Calculated properties

We ran ωB97X-D3(BJ) on an intermediate of the gas-phase ligand exchange Sc(Me-amd)Cp2 + AlCl3 → ScCp2Cl + Al(Me-amd)Cl2 (singlet, with both the old and the new bonds; Me-amd: N,N'-dimethylacetamidinate) and found that its r(Sc–N) of the scissile bond is 2.27 Å, its Mayer bond index of the Sc-N bond that the reaction cleaves is 0.48, its r(Al–Cl) of the scissile bond is 2.20 Å, its Mayer bond index of the Al-Cl bond that the reaction cleaves is 0.77, its Sc-Cl internuclear distance for the bond formed in going from reactants to products is 2.61 Å and its MBO of the Sc–Cl bond that forms in the reaction is 0.53. When transition state 1 in the aqueous-phase Sc–N scission of the ScN model cluster ScF2(H2O)-NHSc(OH)2(H2O) by H3PO4 (3 further explicit waters, etchant at 1 mol/L, a path on which the metal first binds the new group; at this point: Sc-O forms) is calculated with B3LYP-D4/C-PCM, the Sc-N bond distance (bond to the leaving group) is 2.156 Å, the absolute value of the imaginary frequency is 84 cm⁻¹, the internuclear distance of the nascent Sc–O bond is 3.077 Å and the ∠(forming bond, bond to LG) is 81 °.